{"compound": "tritin tetraoxide (Sn3O4)", "space_group": "P21/c", "system": "+2.4% biaxial strain in the (100) plane", "method": "DFT-HSE06", "calculated smallest direct gap [eV]": 2.990}
{"compound": "ordered PbS0.25Se0.5Te0.25", "space_group": "P4/mmm", "system": "+1% biaxial strain in the (001) plane", "method": "DFT-PBEsol", "remark": "without LO-TO splitting", "highest zone-center phonon frequency [cm⁻¹]": 183}
{"compound": "CoPdGe4", "space_group": "R-3m", "system": "-3% biaxial strain in the (0001) plane", "method": "DFT (LDA)", "density of states within about 0.2 eV of the Fermi level [states/eV per atom]": 0.358}
{"compound": "Ag2CuSbTe4", "space_group": "I-42m", "system": "+2% uniaxial strain along [100]", "method": "PET-OMAD-S (machine-learned potential)", "lowest optical phonon at the zone centre (negative if imaginary) [cm⁻¹]": 31.96}
{"compound": "In3BP4", "space_group": "Pmm2", "system": "on the lattice of Ga3BP4", "method": "DFT-HSE06", "calculated smallest direct gap [eV]": 0.791}
{"compound": "Y3Zn2Al", "space_group": "P4/mmm", "method": "DFT-HSE06", "formation energy [eV per atom]": -0.44}
{"compound": "Tl2MnSnS4", "space_group": "I-42m", "method": "DFT-r2SCAN", "remark": "doubtful: the result may have an error that comes from the set-up or the analysis", "largest spin moment on one atom [μB]": 4.392}
{"compound": "Y6Co4NiPd", "space_group": "I4/mmm", "system": "-2.4% uniaxial strain along [100]", "method": "DFT-PBEsol", "net magnetic moment [μB per atom]": 0.12}
{"compound": "TaNiP", "space_group": "P-6m2", "method": "RPA@r2SCAN", "formation energy [eV per atom]": -0.66}
{"compound": "ZnSbI", "space_group": "Cmcm", "method": "DFT (LDA)", "mean electron effective mass [electron masses]": 0.13}
{"compound": "Pt4Zn6LiAu", "space_group": "I4/mmm", "method": "DFT-PBEsol", "density [g/cm³]": 13.51, "mean distance to the nearest neighbour [Å]": 2.638, "lattice constant a [Å]": 4.007, "lattice constant c [Å]": 21.09, "mean distance from the Zn site to its 12 nearest neighbours [Å]": 2.721}
{"compound": "TiRhAg2", "space_group": "I4/mmm", "method": "rev-vdW-DF2", "lowest optical phonon at the zone centre (negative if imaginary) [cm⁻¹]": 58.69}
{"compound": "Ba2AgO2I", "space_group": "R-3m", "method": "DSH", "calculated smallest direct gap [eV]": 5.126}
{"compound": "NbNi2Si2", "space_group": "I4/mmm", "method": "DFT-r2SCAN", "volume [Å³ per atom]": 12.8}
{"compound": "ordered Zr0.25Ti0.75S2", "space_group": "R-3m", "method": "vdW-DF2", "volume [Å³ per atom]": 22.2}
{"compound": "Ge3P4", "space_group": "Fd-3m", "method": "r2SCAN+rVV10", "formation energy [eV per atom]": 0.26}
{"compound": "Hf2RhNi", "space_group": "P4/mmm", "method": "DFT-r2SCAN", "formation energy [eV per atom]": -0.63}
{"compound": "VRh", "space_group": "P2/m", "system": "+1% biaxial strain in the (001) plane", "method": "DFT-HSE06", "lowest optical phonon at the zone centre (negative if imaginary) [cm⁻¹]": 121.7}
{"compound": "Zr3Cu3SiGe2", "space_group": "P-62m", "method": "DFT-HSE06", "density of states within about 0.2 eV of the Fermi level [states/eV per atom]": 0.411}
{"compound": "ordered In0.25Al0.75Sb", "space_group": "P3m1", "method": "PET-OMat-S (machine-learned potential)", "volume [Å³ per atom]": 31.8}
{"compound": "magnesium selenide (MgSe)", "space_group": "R3m", "system": "+1.6% uniaxial strain along [1-100]", "method": "DFT-PBEsol", "calculated smallest direct gap [eV]": 2.467, "experiment": "unstrained MgSe (zinc blende, F-43m): band gap 4.05 eV (300 K)"}
{"compound": "chlorine azide (N3Cl)", "space_group": "Cmc21", "system": "at 8 GPa", "method": "HSE06+D3", "lattice constant a [Å]": 5.101, "lattice constant b [Å]": 11.01, "lattice constant c [Å]": 3.675, "density [g/cm³]": 2.494, "mean distance to the nearest neighbour [Å]": 1.298, "shortest distance from Cl to its first shell of neighbours [Å]": 1.707}
{"compound": "BiInSb2Te6", "space_group": "Cm", "method": "optB86b-vdW", "remark": "doubtful: it includes the strain energy of another functional's geometry", "formation energy [eV per atom]": -0.17}
{"compound": "K2MgC2O6", "space_group": "R-3m", "method": "DFT-HSE06", "volume [Å³ per atom]": 12.3}